First-principles data

r2SCAN meta-GGA predicts that recoil-free γ-ray resonance absorption by gold-197 in GaAuHf4C2 [No. 187] has a nuclear quadrupole splitting of Au of -4.35 mm/s, a gold electric field gradient (V_zz) of -41.0 ×10²¹ V/m² and an Au-site field-gradient asymmetry parameter of 0.00.